First-principles data

Crystal, Space group, Case, Theory, Remark, Result
"w-Al0.86Sc0.14N(0001) parallel-plate capacitor (WSi2(110) plates, shorted, V = 0)", -, "8 cation planes thick, ordered alloy with zigzag chains of the rarer cation, tetragonal WSi2 strained to fit the film, abrupt single-domain model", spin-polarized r²SCAN+rVV10 on geometries relaxed without spin, the same calculation in r2SCAN+rVV10 missed its lab check; the electrode is strained by up to 7.7%; an electrode reconstructed; includes any change in the interface's bonding, ferroelectric modulation of the electron barrier height (polarisation away from minus towards the electrode) -0.41 eV
amorphous InGaZnO4 with 6.9 OH per nm², -, "band of the bend of OH bonded to Ga and Hf (the higher in wavenumber of 2 such; one mode per cell) at the reacting site after the step O-HfCl3* + H2O → O-HfCl2(OH)* + HCl (earlier: HfCl4 binds at O-H and loses Cl as HCl), 1.2 nm² cell", rev-vdW-DF2, "not checked against measurements; one small patch, and a learned potential made the glass; other bonds also changed, which the equation doesn't show; the product may have lower forms", "integrated IR absorption intensity per cell, polarised along the surface normal 36 km/mol"
missing O atom near the interface of a HfO2 film on GaAs(110), -, "a-HfO2, 2.0 Å from interface 1 = upper GaAs(110) surface in contact with HfO2, 3×Hf coordination", TASK, one site in one model; shallow levels aren't counted; a lower structure may be missing, equilibrium charge state with E_F = E_VBM of GaAs 2 e; stable charge state for the Fermi level at the GaAs conduction band minimum -2 e
clean (10-10) surface of β-Si3N4, -, "F atom (bonded to Si of the surface; one of 2 alike) of reacted WF6 (split into F4W (on N) and 2 × F (on Si)), θ = 0.76 nm⁻²", PBEsol ΔSCF on r²SCAN+rVV10 geometries, "its lab check passed, but had no case like this; other products may be lower", "F 1s BE (vs. E_vac of the adsorbate-free surface, one-point calibration to experiment) 692.03 eV"
orthorhombic MoN, Pnma, "B hopping between interstitial positions, host N pushed off its site and replaced by B in the relaxed initial state", DFT-r2SCAN, not checked against measurements, migration energy E_m within the (100) plane excluding ZPE 1.23 eV; (100) in-plane migration barrier with zero-point correction 1.20 eV
pristine (110) facet of Ta, -, "ordered monolayer of the carboxylic acid C13H10O2 (R-COOH → RCOO* + ½ H2, R = biphenyl-4-yl), grafting density 4.35 molecules/nm², 2 per simulation cell", rev-vdW-DF2, not checked against measurements, work function of the bare surface 4.98 eV
cubic NiAl, Pm-3m, "shear plane (001), shear direction [100], remaining stresses zero", RPBE, not checked against measurements; in r2SCAN an instability sets in before the peak, engineering shear strain γ_m corresponding to the stress maximum 22.3 %
"hydroxylated monoclinic HfO2(-111) surface (2.3 terminal OH/nm², 2.3 bridging OH/nm²)", -, "surface Hf atom (bonded to 6 O, and to Cl of the adsorbate; 1.8 Å below the adsorbate-free surface's top heavy atom; one of 2 alike) beside intact adsorbed InCl3, θ = 0.76 nm⁻²", PBEsol ΔSCF on r²SCAN+rVV10 geometries, "its lab check passed, but had no case like this; its calibration, in a metal, may not carry over; less sure for a transition metal in a compound", "Hf 4f7/2 BE (vs. E_vac of the adsorbate-free surface, one-point calibration to experiment) 21.06 eV"
migration of In atoms through the bulk iridium lattice, -, -, RPBE, the same calculation in r2SCAN missed its lab check, ΔE_sub of In relative to the most stable In state there 0.00 eV; energy of the In_Ir–v_Ir pair above the most favourable In configuration there 1.21 eV
In-Zn-O in the amorphous phase (In:Zn at. ratio 1:3), -, "Zn atom (bonded to 4 O; 3.34 Å from the defect) at interstitial H (charge -1; as a hydroxyl; nearest metals Zn at 2.3 Å, Zn at 2.5 Å, Zn at 2.7 Å, In at 2.7 Å and In at 2.7 Å)", DFT-r2SCAN, "not checked against measurements; a learned potential made the glass; it may ionize in a larger cell; metals trap two of the electrons, and in HSE06 such forms are almost never as stable as charge +1; without the cell's charged background, about 0.2 eV higher per unit of positive charge; with the core hole its sign may differ", initial-state Zn 1s core-level binding energy shift relative to the Zn average in the defect-free film -0.07 eV; change in the atom's initial-state Zn 1s binding energy on introducing the defect -0.01 eV
galena (PbS), Fm-3m, Au replacing Pb (Au_Pb), DD-RSH-CAM + a hydrogenic model with r²SCAN's band mass, "spin-orbit coupling matters here, and is left out; less sure for a partly filled d or f shell; this method missed its lab check", E(0/-) - E_VBM 0.00 eV; E_CBM - E(0/-) 0.59 eV
Ga2O3 (amorphous), -, "O atom (bonded to 3 Ga; 2.96 Å from the defect) at interstitial H (charge -1; as a hydroxyl; nearest metals Ga at 2.3 Å, Ga at 2.5 Å, Ga at 2.7 Å, Ga at 2.8 Å and Ga at 3.0 Å)", DFT-r2SCAN, such values missed their lab check; a learned potential made the glass; metals trap two of the electrons; includes a lasting rearrangement of the glass, oxygen-17 quadrupolar coupling C_Q 5.50 MHz; quadrupole asymmetry parameter η 0.45
pristine (0001) facet of Ti, -, "ordered monolayer of the carboxylic acid C13H26O2 (R-COOH → RCOO* + ½ H2, R = dodecyl)", rev-vdW-DF2, "not checked against measurements; r2SCAN+rVV10's magnetism here may be an artefact; a small difference, which magnifies errors; at one density or more, a carboxylate has bent over, and binds through its carbon too; at one density or more, without spin, though the layer may be magnetic", differential reaction energy per molecule from 3.85 to 4.49 molecules/nm² (negative = favorable) -5.7 eV; differential reaction energy per molecule from 4.49 to 5.39 molecules/nm² (negative = favorable) -3.6 eV
dissociation of adsorbed CH3C(C)CH2 into CH2C(C)CH2* and H* on Al-terminated ZrAl3(110) (D0₂₃ structure), -, -, RPBE//rev-vdW-DF2, -, activation energy from the adsorbed reactant 1.18 eV
aqueous-phase hydrolysis of the W-O linkage by water in the WO2(OH)-OWO2OH cluster representing WO3, -, "hydrolysis in pure water, 4 additional explicit water molecules", r²SCAN-D4/SMD//B3LYP-D4, "this method missed its lab check; the change with temperature is unreliable; the metal has fewer neighbors than in many solids, so may react far more easily than its film; the metal may hold too few waters; ωB97M-V's barriers on metals are below measured ones; forms with a further bridge, which can be much lower, were left out", log10 of the Eyring rate constant per bond (s⁻¹) in pure water at 80 °C 6.0; log10 of the Eyring rate constant per bond (s⁻¹) in pure water at 160 °C 7.2
clean NiSi(010) slab (Miller indices referred to the Pnma cell with b shortest), -, "C atom (bonded to 3 H and Si; one of 2 alike) of intact adsorbed SiMe2Cl2, θ = 0.89 nm⁻²", r²SCAN ΔSCF on r²SCAN+rVV10 geometries, "not checked against measurements; the thin slab distorts; the surface is metastable, as it has a lower form; at best metastable, as a reacted form is lower; the hole is probably overscreened in this small cell", "core-level C 1s binding-energy shift (relative to C bonded to 3 H and Si in gaseous SiMe2Cl2, after adding the adsorbate-free surface's work function) -0.81 eV; final-state (screening) part of the C 1s shift (relative to C bonded to 3 H and Si in gaseous SiMe2Cl2, after adding the adsorbate-free surface's work function) -1.69 eV"